Computed values

According to PBEsol, L12 Fe$_{3}$Pt in Pm$\bar{3}$m (-1.2% biaxial strain in the (110) plane) (remark: without LO-TO splitting) has a highest-frequency Γ mode without LO–TO splitting of 301 1/cm. According to PBEsol, bixbyite alumina in Ia$\bar{3}$ has an E$_{form}$ of -3.1 eV/atom. Experimentally, Al2O3 (phase not stated) has a formation enthalpy of -1669.8 kJ/mol, or -3.4613 eV/atom (298 K).